Calculated properties

formula & space group & functional & formation energy [eV atom⁻¹] \\
\hline
Ba2AuCu & Fm-3m & SevenNet-l3i5 (machine-learned potential) & -0.34 \\